First-principles data

Task: estimate the r2SCAN with spin–orbit coupling result for MoHfO4 (space group I4_1/amd, no. 141).
Answer: orbital moments (spins along c, Mo) -0.069 μB, orbital moments (spins along c, O) 0.002 μB, orbital moments (spins along a, Mo) -0.067 μB and orbital moments (spins along a, O) 0.002 μB

Task: estimate the HSE06 hybrid DFT result for Cr7Ba2O14 (space group R-3m, no. 166).
Answer: calculated band gap 0.57 eV

Task: estimate the r2SCAN meta-GGA result for iridium-193 Mössbauer spectra of GaIrLa (space group Pnma, no. 62).
Answer: quadrupole splitting (Ir) 4.85 mm/s, field gradient Vzz (Ir) 31.1 ×10²¹ V/m² and field gradient's asymmetry (Ir) 0.25

Q: What does r2SCAN meta-GGA give for VSbO5 (space group C2/c, no. 15) (at a temperature of 600 K)?
A: The frequency below which heat is carried (50%) is 83 cm-1 and the frequency below which heat is carried (90%) is 297 cm-1.